Calculated properties

monoclinic In2Ga2AsP3 (Pm); SOGGA; heat of formation -0.2 eV atom⁻¹
triclinic LiAgCdSiSe3Te (P1); TPSS; calculated band-gap energy 1.1 eV
cubic SrCaAuAg (F-43m); HISS; average volume per atom 28 A^3/atom
monoclinic RbLiCdO2 (C2/m), ε_biax = +3% in the (001) plane; DFT (r2SCAN); maximum first-shell bond length around lithium 2.073 Å; (001) out-of-plane strain -2.411 %